Computed values

compound; space group; theory; remark; result
Hf3Se4; P63/m, No. 176; DFT-r2SCAN; -; "N_5d(E_F) of Hf in states/(eV·Hf atom) 0.38; N_4p(E_F) of Se in states/(eV·Se atom) 0.042"
F13K2; P-1, No. 2; DFT-r2SCAN; -; hole effective mass along [100] 4.7 mₑ
Al6Cr; Cmcm, No. 63; DFT-r2SCAN; metallic, and in good metals electrons carry most of the heat; "B/G ratio 1.65; speed of sound (longitudinal) 7.18 km/s; transverse elastic wave velocity v_t 4.15 km/s; average speed of sound 4.61 km/s; Debye temperature θ_D 548 K; glass limit of κ_lat 1.4 W/mK"
FeIn3Sc12; Cmmm, No. 65; DFT-r2SCAN; -; "In 5p electron count per atom (filled states) 2.9; centroid of the occupied In 5p PDOS (E_F = 0) -1.91 eV"
InNb2Ni2; P4/mbm, No. 127; DFT-r2SCAN; -; "perceptual lightness L* 81; CIELAB a* -1; CIELAB b* (+ yellow, − blue) 0.00; C* 2"
Ag2PoS3; Cc, No. 9; DFT-r2SCAN; -; formation enthalpy -0.10 eV per atom
AcCsTe4; P4/nbm, No. 125; r²SCAN+rVV10; -; "average Bader charge of Cs 0.78 e; average Bader charge of Ac 1.88 e; average Bader charge of Te -0.66 e"
sodium monouranate; Pbam, No. 55; DFT-r2SCAN; -; compression modulus 65 GPa
CoGeHNi2; P4/mmm, No. 123; DFT-r2SCAN; -; "first-neighbor distance r(Ni–H) 1.78 angstrom; first-neighbor distance r(Co–H) 1.83 angstrom; first-neighbor distance r(Co–Ge) 2.51 angstrom"
Br2LiNa; I-42d, No. 122; r²SCAN+rVV10; -; CBM effective mass 0.41 mₑ
AgO8S2Y; R-3, No. 148; DFT-r2SCAN; -; "ab-plane hole mass 8.4 mₑ; m_h* along c 18 mₑ"
Cl12Cr3Cs4K; I4/mmm, No. 139; r²SCAN+U+rVV10; -; "hole effective density of states (Nv) at 300 K 1.2e+19 per cm³; E(VB) − E(VB−1) in the spin channel of the valence-band maximum 0.22 eV; energy separation between the spin-up and spin-down valence-band maxima 1.98 eV"